At the r2SCAN+rVV10 level, a lone Co adatom on biaxially stretched single-layer WSe2 (1.5% tensile strain) (remark: the adatom is metastable, as it's lower once it enters or rearranges the surface) shows a distance to the closest Se atom at the energetically most favorable site of 2.22 Å, a height above the topmost atom of the clean surface at the most stable adsorption site of 0.95 Å, a Bader charge at the lowest-energy site of 0.35 e and a magnitude of the adatom's Hirshfeld magnetic moment (spin only) at the lowest-energy site of 1.20 μ_B.
According to r2SCAN+rVV10, a single Al adatom on monolayer 1T-HfSe2 (remark: may depend on the cell and k-mesh) has a distance to the closest Se atom at the energetically most favorable site of 2.72 Å, a height above the topmost atom of the clean surface at the most stable adsorption site of 1.67 Å, a Bader charge at the lowest-energy site of 0.93 e and a magnitude of the adatom's Hirshfeld magnetic moment (spin only) at the lowest-energy site of 0.00 μ_B.